Calculated properties

According to GGA-PBEsol, parawollastonite-type CdSiO3 (+2% [010] uniaxial strain) has a first-shell O bond distance (max.) of 1.676 angstrom and an average strain perpendicular to the loading direction of -0.655 %.
According to PET-OMat-S (machine-learned potential), TiSn3S6Se2 in C2, monoclinic (under an applied pressure of 1.5 GPa) has a cell volume per atom of 23 Å3/atom.
According to AM05, Sr2FeMoSe6 in Fm-3m has a total magnetic moment per atom of 0.5 Bohr magnetons per atom.
At the GGA-PBEsol level, Ba2MgWO6 in P4/mmm, tetragonal (P4/mmm configuration, 67% heteroatomic pairs) shows an energy difference ΔE with respect to the Fm-3m ordered configuration of 94.17 meV/atom.
According to PET-MAD-S 1.6 (machine-learned potential), VNiAs in Pnma, orthorhombic (+1% [100] uniaxial strain) has a strain energy of 0.574 meV/atom and a uniaxial stress (tension positive) of 1.501 GPa.
According to r2SCAN+D3(BJ)-ATM, C4H12F4O2Se2Sn2 in P-1 (at 1.5 GPa) has a me* of 1.33 m0.
At the RPA@r2SCAN level, PbTe in P63/mmc, hexagonal (NiAs-type before relaxation) shows an E_f of -0.4 eV per atom. As measured, PbTe (Fm-3m) has a formation enthalpy of -70.7 kJ/mol, or -0.366 eV/atom (298 K).
According to r2SCAN+D3(BJ), Nb3Se2 in I4/mmm, tetragonal has a lattice parameter along the a axis of 3.393 angstrom, a lattice parameter c of 16.67 angstrom, a ρ of 7.555 g cm⁻³, a mean distance to the closest neighbouring atom of 2.697 angstrom, a shortest Se–neighbor distance in the first coordination shell of 2.679 angstrom and a first-shell Se bond distance (max.) of 2.768 angstrom.